Simulation summary

Task: estimate the ωB97M-V//r2SCAN+rVV10 result for the reaction Sc* + 3 CF3COOH(g) → Sc vacancy holding 3 H + Sc(CF3COO)3(g) at a top Sc atom (originally bonded to 5 O) on bare bixbyite-type Sc2O3(111) (simulation cell with a 1.67 nm² cross-section parallel to the surface) (remark: r2SCAN+rVV10 missed its lab check on which materials etch).
Answer: total reaction energy per atom removed -0.50 eV

Q: What does HSE06-D3(BJ)//r2SCAN+rVV10 give for the reaction Hf* + 4 F* + 3 SiH4(g) → HfH3F(g) + 3 SiH3F(g) at the added Hf atom (originally bonded to 6 F) on HfF4(100) with one added HfF4 unit (1.52 nm² cell) (remark: r2SCAN+rVV10 missed its lab check on which materials etch)?
A: The total reaction energy per atom removed is 5.08 eV.

Task: estimate the HSE06-D3(BJ)//r2SCAN+rVV10 result for the reaction Cu* + 2 Cl* + 2 NH3(g) → Cu vacancy + Cu(NH2)2(g) + 2 HCl(g) at a top Cu atom (originally bonded to 4 Cl) on CuCl2(001) (1.67 nm² cell) (remark: r2SCAN+rVV10 missed its lab check on which materials etch; a lower magnetic state may exist; its electronic state is in doubt).
Answer: total reaction energy per atom removed 5.32 eV

Q: What does ωB97M-V//r2SCAN+rVV10 give for the etch reaction BaF2(s) + H(Me2amd)(g) → BaF(Me2amd)(g) + HF(g) (Me2amd = N,N'-dimethylacetamidinate) of bulk BaF2 (space group Fm-3m) (remark: only r2SCAN+rVV10 has a lab check's verdict)?
A: The total reaction energy per atom removed is 4.76 eV.

Task: estimate the r2SCAN+rVV10 result for the reaction Al* + 3 F* + Hacnac(g) → Al vacancy + AlF2(acnac)(g) + HF(g) (acnac = 4-iminopent-2-en-2-olate) at a top Al atom (originally bonded to 6 F) on α-AlF3(01-12) at its sixfold site (1.92 nm² cell) (remark: this method missed its lab check on which materials etch).
Answer: total reaction energy per atom removed 4.68 eV

Task: estimate the r2SCAN+rVV10 result for the etch reaction LaF3(s) + NH3(g) → LaF2(NH2)(g) + HF(g) of bulk solid phase of LaF3 (space group P-3c1).
Answer: total reaction energy per atom removed 6.14 eV

Task: estimate the rev-vdW-DF2//r2SCAN+rVV10 result for the etch reaction SnF4(s) + 2 Htfac(g) → SnF2(tfac)2(g) + 2 HF(g) (tfac = trifluoroacetylacetonate) of bulk SnF4 (space group I4/mmm) (remark: only r2SCAN+rVV10 has a lab check's verdict).
Answer: total reaction energy per atom removed 0.85 eV

Q: What does HSE06-D3(BJ)//r2SCAN+rVV10 give for the etch reaction ZnF2(s) + PEt3(g) → ZnF2(PEt3)(g) of bulk solid phase of ZnF2 (space group P42/mnm) (remark: only r2SCAN+rVV10 has a lab check's verdict)?
A: The total reaction energy per atom removed is 1.35 eV.

Q: What does HSE06-D3(BJ)//r2SCAN+rVV10 give for the reaction Sr* + 2 F* + 2 C2H6(g) → Sr vacancy + Sr(C2H5)2(g) + 2 HF(g) at a top Sr atom (originally bonded to 7 F) on SrF2(111) (simulation cell with a 1.29 nm² cross-section parallel to the surface) (remark: r2SCAN+rVV10 missed its lab check on which materials etch)?
A: The total reaction energy per atom removed is 12.28 eV.

Task: estimate the rev-vdW-DF2//r2SCAN+rVV10 result for the etch reaction PdCl2(s) + en(g) → PdCl2(en)(g) (en = ethylenediamine) of bulk solid phase of PdCl2 (space group Pnnm) (remark: only r2SCAN+rVV10 has a lab check's verdict).
Answer: total reaction energy per atom removed -0.30 eV

Q: What does HSE06-D3(BJ)//r2SCAN+rVV10 give for the reaction Hf* + 4 Cl* + CF3COOH(g) → Hf vacancy + HfCl3(CF3COO)(g) + HCl(g) at a top Hf atom (originally bonded to 4 O and 3 Cl) on chlorinated monoclinic HfO2(-111), with 9.2 Cl per nm² (1.31 nm² cell) (remark: r2SCAN+rVV10 missed its lab check on which materials etch; includes the strain of a crowded layer; may include a rearrangement of the surface)?
A: The total reaction energy per atom removed is 2.11 eV.

Task: estimate the HSE06-D3(BJ)//r2SCAN+rVV10 result for the reaction Al* + 3 F* + CH3SH(g) → Al vacancy + AlF2(SCH3)(g) + HF(g) at a top Al atom (originally bonded to 3 O and 3 F) on fluorinated α-Al2O3(0001), with 15.3 F per nm² (1.37 nm² cell) (remark: r2SCAN+rVV10 missed its lab check on which materials etch).
Answer: total reaction energy per atom removed 5.23 eV

Q: What does RPBE//r2SCAN+rVV10 give for the reaction Fe* + 2 CH3COOH(g) → Fe(CH3COO)2(g) + H2(g) at the added Fe atom (originally bonded to 4 Fe) on Fe(110) with a single adatom (simulation cell with a 1.44 nm² cross-section parallel to the surface) (remark: not checked against measurements; its electronic state is in doubt)?
A: The total reaction energy per atom removed is 0.50 eV.

Q: What does r2SCAN+rVV10 give for the reaction In* + 3 F* + 2 THF(g) → In vacancy + InF3(THF)2(g) at a top In atom (originally bonded to 3 O and 3 F) on fluorinated bixbyite In2O3(111), with 3.4 F per nm² (1.78 nm² cell) (remark: not checked against measurements)?
A: The total reaction energy per atom removed is 4.19 eV.

Q: What does ωB97M-V//r2SCAN+rVV10 give for the reaction Ni* + 2 Cl* + 2 NMe3(g) → NiCl2(NMe3)2(g) at the added Ni atom (originally bonded to 4 Cl) on NiCl2(10-14) slab with one more NiCl2 unit (simulation cell with a 1.44 nm² cross-section parallel to the surface) (remark: not checked against measurements)?
A: The total reaction energy per atom removed is -1.23 eV.

Task: estimate the rev-vdW-DF2//r2SCAN+rVV10 result for the reaction Sn* + 4 F* + 4 Zn(C2H5)2(g) → Sn vacancy + Sn(C2H5)4(g) + 4 ZnF(C2H5)(g) at a top Sn atom (originally bonded to 5 O and 1 F) on fluorine-terminated rutile SnO2(110) at 9.3 F nm⁻² (simulation cell with a 1.29 nm² cross-section parallel to the surface) (remark: r2SCAN+rVV10 missed its lab check on which materials etch; sensitive to the slab's thickness).
Answer: total reaction energy per atom removed 2.76 eV